{"compound": "Y5Pb3", "space_group": "P63/mcm", "system": "neutral hydrogen in an interstitial position, periodic cell with 32 atoms", "method": "PBEsol", "density of states within about 0.4 eV of the Fermi level [states/eV per atom]": 0.657}
{"compound": "Cu", "method": "PBE", "density of states within about 0.4 eV of the Fermi level [states/eV per atom]": 0.323, "Drude plasma energy (mean over directions) [eV]": 8.914, "resistivity times mean free path, ρλ (mean over directions) [10⁻¹⁶ Ω m²]": 6.782, "experiment": "plasma energy 9 eV (approximate, Drude plasma energy)"}
{"compound": "Mg3Ni19PtB6", "space_group": "Imm2", "method": "r2SCAN", "remark": "doubtful", "density of states within about 0.4 eV of the Fermi level [states/eV per atom]": 0.689}
{"compound": "cubic SrCrO3", "method": "r2SCAN", "remark": "doubtful", "density of states within about 0.4 eV of the Fermi level [states/eV per atom]": 0.566}
{"compound": "TaCo2Al", "space_group": "P4/mmm", "system": "copper dopant on a cobalt site, 25% Cu doping", "method": "PBEsol", "density of states within about 0.4 eV of the Fermi level [states/eV per atom]": 0.730, "spin polarisation near the Fermi level [%]": -0.67, "net spin moment of the cell [μB]": 0.172, "largest spin moment on one atom [μB]": 0.123}
{"compound": "HfTiV2O8", "space_group": "Immm", "method": "PBE", "remark": "doubtful", "density of states within about 0.4 eV of the Fermi level [states/eV per atom]": 0.444, "spin polarisation near the Fermi level [%]": 97.50}
{"compound": "KCu4S3", "space_group": "P4/mmm", "system": "I substituting for S (4-fold site), 1 in 12", "method": "PBEsol", "density of states within about 0.4 eV of the Fermi level [states/eV per atom]": 0.407}
{"compound": "LaCu2", "space_group": "P6/mmm", "method": "PBEsol", "density of states within about 0.4 eV of the Fermi level [states/eV per atom]": 0.641}
{"compound": "P4Te3", "space_group": "R-3m", "system": "neutral phosphorus antisite on the tellurium site (site 2 of 2), periodic cell with 28 atoms", "method": "PBE+D3(BJ)", "density of states within about 0.4 eV of the Fermi level [states/eV per atom]": 0.268}
{"compound": "NbCr2", "space_group": "P63/mmc", "method": "PBEsol", "density of states within about 0.4 eV of the Fermi level [states/eV per atom]": 1.066}
{"compound": "Nb4C2PS", "space_group": "P-6m2", "system": "neutral S-on-P antisite, under +2.4% of biaxial strain in the (0001) plane, 32-atom cell", "method": "LDA", "density of states within about 0.4 eV of the Fermi level [states/eV per atom]": 0.401}
{"compound": "Ir2PtNiSi4", "space_group": "Pm", "method": "PBEsol", "density of states within about 0.4 eV of the Fermi level [states/eV per atom]": 0.234}
{"compound": "Li2AgAl", "space_group": "F-43m", "method": "PBEsol", "density of states within about 0.4 eV of the Fermi level [states/eV per atom]": 0.336}
{"compound": "ZrTiGe2Si2", "space_group": "F222", "system": "neutral zirconium antisite on the germanium site, periodic cell with 36 atoms", "method": "PBE", "density of states within about 0.4 eV of the Fermi level [states/eV per atom]": 0.432}
{"compound": "HfNb2Zr2N5", "space_group": "Cm", "method": "PBE", "density of states within about 0.4 eV of the Fermi level [states/eV per atom]": 0.335}
{"compound": "rutile IrO2", "system": "chromium dopant on an iridium site, substitution level 1/8", "method": "PBEsol", "density of states within about 0.4 eV of the Fermi level [states/eV per atom]": 0.439, "spin polarisation near the Fermi level [%]": 8.11, "largest spin moment on one atom [μB]": 1.748}
{"compound": "Hf2TaNb2C5", "space_group": "C2/m", "method": "WC", "density of states within about 0.4 eV of the Fermi level [states/eV per atom]": 0.301}
{"compound": "Si3C", "space_group": "R3m", "system": "arsenic dopant on a silicon site (next to 3 C), substitution level 1/21", "method": "r2SCAN", "density of states within about 0.4 eV of the Fermi level [states/eV per atom]": 0.134}
{"compound": "HfZrTi2Si8", "space_group": "Cm", "method": "r2SCAN", "density of states within about 0.4 eV of the Fermi level [states/eV per atom]": 0.244}
{"compound": "Ti2SiGe", "space_group": "Pmmm", "method": "r2SCAN", "density of states within about 0.4 eV of the Fermi level [states/eV per atom]": 0.564}
{"compound": "FeSe", "space_group": "P63/mmc", "system": "(11-20) surface, slab thickness = 5.6 Å", "method": "PBEsol", "density of states within about 0.4 eV of the Fermi level [states/eV per atom]": 1.048, "spin polarisation near the Fermi level [%]": -42.12, "largest spin moment on one atom [μB]": 1.745}
{"compound": "B2 TiOs", "method": "r2SCAN", "density of states within about 0.4 eV of the Fermi level [states/eV per atom]": 0.171}
{"compound": "HfTaTe4", "space_group": "P-3m1", "system": "neutral tantalum monovacancy, periodic cell with 24 atoms", "method": "r2SCAN+D3(BJ)", "density of states within about 0.4 eV of the Fermi level [states/eV per atom]": 0.401}
{"compound": "W2HfSnS8", "space_group": "C2/m", "method": "RPBE", "density of states within about 0.4 eV of the Fermi level [states/eV per atom]": 0.388}